Computed values

At the GGA-PBEsol level, Y6Ge3Se2S (C2/m) (-0.75% biaxial strain in the (001) plane) shows a lowest zone-center optical phonon frequency (negative if imaginary) of 96.12 cm⁻¹.